{"formula": "triclinic C10 Hg1 Mn2 O10", "sg": "No. 2", "case": "+3% biaxial strain in the (010) plane", "xc": "GW (G0W0@r²SCAN)", "calculated band gap [eV]": 4.55}